First-principles data

At the r²SCAN level, AgAuH2F8 [C2/m] shows a r2SCAN gap without SOC of 0.90 eV.
At the r²SCAN level, ThZn4Ga3 [P4/mmm] shows a Ga 4s electron count per atom (filled states) of 1.3, a mean energy of the filled gallium 4s states measured from the Fermi level of -7.12 eV, a Ga 4p electron count per atom (filled states) of 3.0 and a mean energy of the filled gallium 4p states measured from the Fermi level of -3.21 eV.
At the r²SCAN level, CaMg2Zn3 [P63/mmc] shows a N(E_F) of 0.38 per eV per atom.
At the r2SCAN+U level, MnVF4 [P21/c] shows a V quadrupolar coupling magnitude of 1.48 MHz and a highest-frequency V NQR line of 0.310 MHz.
At the r2SCAN+rVV10 level, C14H32I4P2Se2 [P-1] shows an electric field gradient V_zz at P of 3.66 ×10²¹ V/m², an asymmetry parameter of the electric field gradient at P of 0.56, an electric field gradient V_zz at Se of -45.7 ×10²¹ V/m² and an asymmetry parameter of the electric field gradient at Se of 0.70.
At the r2SCAN+rVV10 level, NaAgMnTe3 [P21/m] shows an average volume of sodium atoms by Bader partitioning of 10.3 Å³, an average volume of silver atoms by Bader partitioning of 20.6 Å³, an average volume of manganese atoms by Bader partitioning of 12.8 Å³ and an average volume of tellurium atoms by Bader partitioning of 37.6 Å³.
At the r²SCAN level, Ti5Rh3 [P4/mmm] shows a Ti 3d electron count per atom (filled states) of 2.8, a mean energy of the filled titanium 3d states measured from the Fermi level of -1.99 eV, a Rh 4d electron count per atom (filled states) of 8.3 and a mean energy of the filled rhodium 4d states measured from the Fermi level of -3.59 eV.
At the r²SCAN level, NaEu2AlP3 [C2/m] shows an enthalpy of formation of -1.10 eV/atom.